DFT results

Formula; Space group; measured; Functional; Result
CuCs2HSe2; C2/m; -; r2SCAN+rVV10; "density 4.02 g/cm³; energy above competing phases 24 meV/atom; cohesive energy 3.07 eV/atom"
Na3AlTe3; C2/c; -; r2SCAN+rVV10; "density 3.52 g/cm³; energy above competing phases 13 meV/atom; cohesive energy 3.04 eV/atom"
delafossite LaCuO2; R-3m; -; r2SCAN meta-GGA; "density 5.38 g/cm³; energy above competing phases 19 meV/atom; cohesive energy 5.87 eV/atom"
lithium lanthanum niobium oxide LiLa2NbO6; P2_1/c; -; r2SCAN meta-GGA; "density 6.10 g/cm³; energy above competing phases 5 meV/atom; cohesive energy 6.61 eV/atom"
LaY2Cu4 intermetallic; Immm; -; r2SCAN meta-GGA; "density 6.37 g/cm³; energy above competing phases 20 meV/atom; cohesive energy 4.17 eV/atom; states at Fermi level 0.68 per eV per atom"
KLaF4; P4/mmm; -; r2SCAN meta-GGA; "density 4.08 g/cm³; energy above competing phases 19 meV/atom"
MgAl2S4; Fd-3m; -; r2SCAN meta-GGA; "density 2.60 g/cm³; energy above competing phases 19 meV/atom; cohesive energy 4.34 eV/atom"
V2Si2O9; P3m1; -; r2SCAN meta-GGA; "density 2.15 g/cm³; energy above competing phases 52 meV/atom; cohesive energy 6.08 eV/atom"
Ba2ZnGe2OS6; P-421m; density 3.74 g/cm³ (tetragonal, directly measured density); r2SCAN meta-GGA; "density 3.82 g/cm³; energy above competing phases -19 meV/atom; cohesive energy 4.29 eV/atom"
Tl2Ge2S3; R-3m; -; r2SCAN+rVV10; "density 6.56 g/cm³; energy above competing phases 154 meV/atom; cohesive energy 3.42 eV/atom; states at Fermi level 0.01 per eV per atom"
copper zinc telluride CuZnTe2; I-42d; -; DFT (PBE); "density 5.80 g/cm³; energy above competing phases 50 meV/atom; cohesive energy 2.58 eV/atom; states at Fermi level 0.69 per eV per atom"
barium lanthanum antimonide BaLa5Sb3; I4/mmm; -; DFT (PBE); "density 6.38 g/cm³; energy above competing phases 18 meV/atom; cohesive energy 4.35 eV/atom; states at Fermi level 1.33 per eV per atom"